Simulation summary

At the r2SCAN meta-GGA level, NbMo$_{5}$Ir$_{2}$ [#115] shows a lattice constant a of 4.994 Å and a lattice constant c of 5.004 Å.
At the r2SCAN meta-GGA level, Ra incorporated on the K sublattice in K2AgCuTe2 [P-6m2] (1 in 8) shows a lattice constant a of 4.676 Å, a lattice constant c of 9.804 Å, a mean distance from the doped site to its 12 nearest neighbours of 3.647 Å and a change in volume per atom of 1.629 %.
According to r2SCAN meta-GGA, substitutional germanium on the aluminum site (Ge$_\text{Al}$) (next to 2 Ag and 10 Al) in Ag$_{5}$Al$_{6}$ [#12] (1 of 18 replaced) has a lattice constant a of 9.299 Å, a lattice constant b of 2.881 Å, a lattice constant c of 13.54 Å, a mean distance from the doped site to its 12 nearest neighbours of 2.879 Å and a change in volume per atom of 0.393 %.
At the r2SCAN meta-GGA level, La$_{5}$Pb$_{3}$Sb [#193] shows a lattice constant a of 9.851 Å and a lattice constant c of 7.343 Å.
According to r2SCAN meta-GGA, Ag$_{2}$AuIn$_{2}$Sb$_{2}$ [#2] has a lattice constant a of 4.502 Å, a lattice constant b of 6.827 Å, a lattice constant c of 6.967 Å, a density of 8.612 g/cm³, a mean distance to the nearest neighbour of 2.771 Å and a mean distance from Au to its 7 nearest neighbours of 2.848 Å.
At the r2SCAN meta-GGA level, substitutional antimony on the bismuth site (Sb$_\text{Bi}$) in Lu$_{3}$BiO$_{3}$ [#12] (1 of 4 replaced) shows a lattice constant a of 12.81 Å, a lattice constant b of 3.784 Å, a lattice constant c of 11.51 Å, a mean distance from the doped site to its 21 nearest neighbours of 3.525 Å and a change in volume per atom of -0.410 %.
At the r2SCAN+D3(BJ) level, α-As$_{2}$Te$_{3}$ [#12] shows a lattice constant a of 14.62 Å, a lattice constant b of 4.016 Å and a lattice constant c of 9.997 Å. Experimentally, it has a = 14.4 Å (300 K, on the paper's own axes).
At the r2SCAN+D3(BJ) level, HfTaPtS$_{6}$ [#8] shows a lattice constant a of 13.13 Å, a lattice constant b of 3.522 Å, a lattice constant c of 8.208 Å, a density of 6.795 g/cm³, a mean distance to the nearest neighbour of 2.424 Å and a mean distance from Hf to its 6 nearest neighbours of 2.534 Å.